First-principles data

At the PET-MAD-S 1.6 (machine-learned potential) level, Cd<sub>7</sub>S<sub>5</sub>Te<sub>2</sub> in No. 160 shows a formation enthalpy of -0.72 eV/atom. According to SCAN+rVV10, InGa2P2Bi in Cm has a formation enthalpy of -0.20 eV/atom. At the RPA@r2SCAN level, Sc2TeSe in P63/mmc shows a formation enthalpy of -1.56 eV/atom. At the PET-OMat-S+D3(BJ) (machine-learned potential) level, BeCu<sub>2</sub>Br<sub>4</sub> in No. 121 shows a formation enthalpy of -0.73 eV/atom. At the r2SCAN level, Ga7As2Sb5 in R3m shows a formation enthalpy of -0.27 eV/atom. At the r2SCAN+rVV10 level, Ba<sub>3</sub>ZrSnPbO<sub>9</sub> in No. 156 shows a formation enthalpy of -2.75 eV/atom. At the r2SCAN+D3(BJ) level, Ca<sub>2</sub>Rh<sub>3</sub>P in No. 166 shows a formation enthalpy of -0.82 eV/atom. According to SOGGA11, In3As2 in P-3m1 has a formation enthalpy of -0.08 eV/atom. According to PBEsol+D3(BJ), tetragonal ordered CdSn0.5Si0.5Sb2 in I-42m (remark: doubtful: it includes the strain energy of another functional's geometry) has a formation enthalpy of 0.16 eV/atom. At the PET-OMat-S (machine-learned potential) level, Ni5Sb in Cmmm shows a formation enthalpy of -0.07 eV/atom. According to HSE06, Mg<sub>2</sub>PbSnSe<sub>4</sub> in No. 10 has a formation enthalpy of -0.90 eV/atom. According to LDA, ScWB2 in Amm2 has a formation enthalpy of -0.61 eV/atom.